DFT results

- AuPt4Pd (C2/m, No. 12): r²SCAN shear modulus of elasticity 51 GPa, modulus of elasticity in tension 141 GPa
- Hf2BO (R-3m, No. 166): r²SCAN shear modulus of elasticity 114 GPa, modulus of elasticity in tension 285 GPa
- V15N16 (P-6m2, No. 187): r²SCAN shear modulus of elasticity 265 GPa, modulus of elasticity in tension 636 GPa
- Co3YGe2 (P6/mmm, No. 191): r²SCAN shear modulus of elasticity 107 GPa, modulus of elasticity in tension 264 GPa
- Na2O (Pnma): r²SCAN shear modulus of elasticity 22 GPa, modulus of elasticity in tension 58 GPa
- Ga2Pt3K (P6/mmm, No. 191): r²SCAN shear modulus of elasticity 59 GPa, modulus of elasticity in tension 153 GPa
- face-centered cubic Pt: LDA shear modulus of elasticity 67 GPa, modulus of elasticity in tension 186 GPa; vs experiment: shear modulus 63.7 GPa (fcc), Young's modulus 168 GPa (fcc)
- Cu3Ba2O6 (P42212, No. 94): r²SCAN shear modulus of elasticity 19 GPa, modulus of elasticity in tension 52 GPa
- ordered Mg0.75Hg0.25Se (Pm-3m, No. 221): r2SCAN+rVV10 shear modulus of elasticity 37 GPa, modulus of elasticity in tension 93 GPa
- HgAgPd2 (P4/mmm, No. 123): r²SCAN shear modulus of elasticity 36 GPa, modulus of elasticity in tension 100 GPa
- Ag8As (I4/mmm): r²SCAN shear modulus of elasticity 24 GPa, modulus of elasticity in tension 68 GPa
- Zr3HfScC4Sb (P63mc, No. 186): r²SCAN shear modulus of elasticity 110 GPa, modulus of elasticity in tension 272 GPa
- Bi3YO6 (Im-3m, No. 229): r²SCAN shear modulus of elasticity 37 GPa, modulus of elasticity in tension 100 GPa
- WTiN2 (Pnma, No. 62): r²SCAN shear modulus of elasticity 231 GPa, modulus of elasticity in tension 568 GPa
- Cs10Si4Te3 (P1, No. 1): r²SCAN shear modulus of elasticity 4 GPa, modulus of elasticity in tension 10 GPa
- InRa2Sb2F (P42/mcm, No. 132): r2SCAN+rVV10 shear modulus of elasticity 19.3 GPa, modulus of elasticity in tension 49.1 GPa
- B4C (Cm, No. 8): r²SCAN shear modulus of elasticity 212 GPa, modulus of elasticity in tension 495 GPa; vs experiment: B4C (R-3m): Young's modulus 448 GPa (ceramic, hot pressed); B4C (rhombohedral, R-3m): shear modulus 186.5 GPa (298 K)
- In6Ir3Te (Fmm2, No. 42): r²SCAN shear modulus of elasticity 49 GPa, modulus of elasticity in tension 128 GPa
- PdSeS (P212121, No. 19): r2SCAN+rVV10 shear modulus of elasticity 24 GPa, modulus of elasticity in tension 62 GPa
- HfGeO4 (I41md, No. 109): r²SCAN shear modulus of elasticity 108 GPa, modulus of elasticity in tension 279 GPa
- Mg2Sr2Li2SiTe3 (P-3m1, No. 164): r²SCAN shear modulus of elasticity 27 GPa, modulus of elasticity in tension 66 GPa
- Tl2HfO3 (Pnma): r²SCAN shear modulus of elasticity 13 GPa, modulus of elasticity in tension 31 GPa
- WTa (Cmmm, No. 65): r²SCAN shear modulus of elasticity 77 GPa, modulus of elasticity in tension 209 GPa
- KSi3As2P (Pbam, No. 55): r²SCAN shear modulus of elasticity 22 GPa, modulus of elasticity in tension 53 GPa